Computed values

B2 PtAl (Pm-3m), neutral Pt vacancy by r²SCAN with the RPA's correction → platinum vacancy energy E_vac with the random-phase approximation (RPA) correction 1.16 eV